formula; case; method; remark; mean length of the O-Ru bonds to the surface [Å]; mean Bader charge of a molecule's largest adsorbed fragment [e]; change in the cell's dipole moment from the uninhibited surface (positive if its positive end points outward) [e Å]
bare ruthenium(0001); full inhibitor layer of butylphosphonic acid (bound by BuPO3H2 → PC4H10O3* + ½ H2), A = 1.57 nm², θ = 5.7 molecules nm⁻²; r2SCAN+rVV10; some protons have moved; 2.16; -0.60; 1.96